We ran r2SCAN meta-GGA on a Zn atom (bonded to 4 O; 2.71 Å from the defect) at an O vacancy holding two H (charge +2; as one H on metal and a hydroxyl; the missing O was bonded to 2 In, 1 Ga and 1 Zn; nearest metals In at 2.0 Å, Zn at 2.1 Å, Ga at 2.3 Å, In at 2.8 Å and Zn at 3.2 Å) in amorphous InGaZnO4 (a-InGaZnO4) (remark: not checked against measurements; a learned potential made the glass; without the cell's charged background, about 0.2 eV higher per unit of positive charge; with the core hole its sign may differ) and found that its initial-state Zn 1s binding-energy shift (relative to its element's mean in the defect-free film) is 0.21 eV and its initial-state Zn 1s binding-energy shift (relative to the same atom without the defect) is 0.29 eV.